isolated system of one neutral lithium atom and one neutral gold atom, lowest electronic state found, relative to the separated-atom limit by scalar-relativistic ωB97M-V (remark: not checked against measurements) -> interaction energy (0.125 Å apart) 9759.6 eV, interaction energy (0.15 Å apart) 6927.5 eV, interaction energy (0.2 Å apart) 3831.1 eV, interaction energy (0.25 Å apart) 2350.0 eV, interaction energy (0.3 Å apart) 1548.5 eV, interaction energy (0.35 Å apart) 1061.9 eV
amorphous Al2O3 with 7.2 OH/nm², reaction MoCl5 → MoCl4* + Cl* at a full inhibitor layer of butyl(dimethylamino)dimethylsilane (bound by SiMe2(nBu)(NMe2) + H* → SiC6H15* + C2H7N; 2.7 per nm²), less one molecule per cell,, supercell area of 1.11 nm² by rev-vdW-DF2//r2SCAN+rVV10 (remark: not checked against measurements; one patch of a glass that a learned potential made; the reference layer relaxed to a lower form; the slab has a lower form) -> reaction energy (from the separated reactants to the adsorbed products) -0.59 eV
interstitial O in amorphous In-Ga-Zn oxide (In:Ga:Zn = 1:4:1), at a site where it rests at charge 0 as a peroxide ion, with O bonded to Ga at 1.84 Å, Zn at 2.04 Å, and O bonded to In at 2.22 Å, Ga at 2.28 Å by HISS (remark: a learned potential made the glass; not checked against measurements, and a related check on crystals missed; a single hole may be bound too weakly; one site in one model; includes a lasting rearrangement of the glass; a lower form of another sort isn't counted) -> effective correlation energy U -1.50 eV
a-SiO2/a-InGaZnO4 stack, Si atom (bonded to 3 O at 1.64 to 1.68 Å and 1 N at 1.69 Å; bonded to the added N; at the interface) at an O vacancy with added N (charge -1; 0.9 Å into the amorphous InGaZnO4 from the interface) in a stack by HSE06 ΔSCF (remark: atoms' shifts narrowly missed their lab check; one small model of the interface; the frozen core made Si's shifts 12% too large in test molecules) -> core-level Si 2p binding-energy shift (relative to the mean line inside the amorphous SiO2 without the defect) -1.62 eV
nickel interstitial in amorphous CaMgSi2O6, in charge state +2, E_F = (E_VBM + E_CBM)/2, averaged over the most favourable site per cell by DD-PBE0 on r2SCAN geometries (remark: not checked against measurements; a learned potential made the glass) -> solution energy (against a free Ni atom) -3.63 eV
monoclinic gallium(III) oxide, point defect Cu(Ga), charge +1, spin 3/2, on the Ga site with 6 O at a mean 2.00 Å, about Cs symmetry, nucleus: O with 3 Ga at 1.89 to 2.04 Å, 3.24 Å from the atom with the most spin by HSE06 -> isotropic ¹⁷O hyperfine coupling a -21.2 MHz, axial ¹⁷O hyperfine coupling b (A∥ = a + 2b) -19.4 MHz, quadrupole coupling eQVzz/h of ¹⁷O -1.76 MHz, field-gradient asymmetry η 0.26, net spin on the atom (in its Voronoi cell) 0.347 electrons, net s spin on the atom (in its PAW sphere) 0.010 electrons
rutile-phase TiO2 containing 1 Al in place of Ti and 1 Cl in place of O per 16 formula units, lowest-energy configuration found, relaxed at zero stress, space group Cm, ideal rutile axes a ≤ b, single domain, clamped, 0 K by PBEsol (remark: the same calculation in r2SCAN+rVV10 missed its lab check; the rutile cell can't hold a distortion that may lower it; the cell is polar, so this may be a frozen ferroelectric's response; undoped rutile TiO2 comes out much too soft) -> permittivity between fields of ±1 MV/cm (along c) 300, polarization induced by 1 MV/cm (along c, in the stiffer sense) 21.61 μC/cm², energy density stored at 1 MV/cm (along c, in the stiffer sense) 9.25 J/cm³, polarization induced by 1 MV/cm (along c, in the softer sense) 31.42 μC/cm², energy density stored at 1 MV/cm (along c, in the softer sense) 11.38 J/cm³
the reaction TiCpCl3* + AlH3* → TiCpCl2* + AlH3Cl* on Al-terminated γ-TiAl(110) by harmonic transition-state theory on RPBE//rev-vdW-DF2 (remark: a bond is so stretched that an adsorbate may be little more than its pieces; may include the slab's own magnetism; the path may rise further; only an estimate, as no saddle converged; further bonds break past the saddle) -> log10 of the backward rate constant in s⁻¹ (300 °C, per site at unit coverages) 1.3